Simulation summary

Q: What does HSE06 give for PbO2 in Pnma?
A: The total-energy difference E − E_Pnnm is 93.65 meV atom⁻¹.